Computed values

According to WC, RbKLiBi (space group P2₁/m, No. 11) has an E_f of -0.43 eV atom⁻¹. According to DFT (PBEsol), Sc₂SeP (space group P6₃/mmc, No. 194) has an E_f of -1.72 eV atom⁻¹. According to hybrid DFT (HSE06), Rb2In2PbSn (space group P4mm) has an E_f of -0.23 eV atom⁻¹. According to optB88-vdW, Cu₃Sn (space group I4/mmm, No. 139) has an E_f of 0.07 eV atom⁻¹. In experiments on Cu3Sn (phase not stated), the formation enthalpy is -0.087 eV/atom (298 K).